Computed values

With r2SCAN+rVV10, we obtain for the (210) surface of monoclinic SnBaSeS (P2₁/c, No. 14) (remark: perhaps lowered by a distortion) a surface energy σ of 0.42 J/m2.
Calculations on L12 Au₃Pt with DFT-r2SCAN yield a formation energy per atom of 0.03 eV atom⁻¹.
Calculations on the (001) surface of RaB2O4 (C2/m) with r2SCAN+rVV10 yield a surface energy σ of 0.46 J/m2.
With DFT-r2SCAN, we obtain for hexagonal GaMo₂N (P6̄m2, No. 187) a D_calc of 9.07 g/cm^3, a cohesion energy of 5.01 eV atom⁻¹ and a D(E_F) of 0.496 per eV per atom.
Calculations on the (111̄) surface of monoclinic Bi₂Cs₄O₅ (P2₁/m, No. 11) with r2SCAN+rVV10 yield a surface energy σ of 0.23 J/m2.
Calculations on monoclinic Mo₂Ra₃O₉ (Cm, No. 8) with r2SCAN+U yield an average volume per atom of 15.6 Å3/atom.
Calculations on the (111) surface of LiRhCdSn (F-43m) with RPBE (remark: on the Cd side of (111), next to Rh) yield an E_ads(dissociated H₂, adjacent fragments, RPBE) of -0.13 eV.
Calculations on the (100) surface of monoclinic Cu₂₇Se₁₆ (P2, No. 3) with DFT-r2SCAN yield a surface energy σ of 0.36 J/m2.
Calculations on orthorhombic Nb₃Pb₂AgO₁₀ (Imm2, No. 44) with G₀W₀@r2SCAN yield a G0W0 electron lifetime at 15 eV above the CBM of 0.97 fs.
With DFT-r2SCAN, we obtain for Nb2C (Fd-3m) a formation energy per atom of -0.46 eV atom⁻¹. Experimentally, Nb2C (phase not stated) has a formation enthalpy of -45.4 kcal/mol (298 K).
Calculations on orthorhombic Al₃Rh₅ (Cmmm, No. 65) with DFT-r2SCAN yield a formation energy per atom of -0.79 eV atom⁻¹.
With DFT-r2SCAN, we obtain for tetragonal Pb₁₆HTe₁₆ (I4mm, No. 107) (no spin) a formation energy per atom of -0.44 eV atom⁻¹.
With DFT-r2SCAN, we obtain for tetragonal Be₂GeSiAs₄ (I4̄, No. 82) a magnetization M of 0.00 Bohr magnetons per atom.
With r2SCAN+U, we obtain for orthorhombic Mo₃Fe₂Li₂O₁₂ (Pbcn, No. 60) a magnetization M of 0.00 Bohr magnetons per atom.
With DFT-HSE06, we obtain for orthorhombic Al₂ZnSiN₄ (Pmn2₁, No. 31) a theoretical minimum direct band gap of 5.35 eV.
Calculations on Hf3NiPt2AlSnSb (Imm2) with DFT-r2SCAN yield a modulus of rigidity of 74 GPa and an elastic modulus of 190 GPa.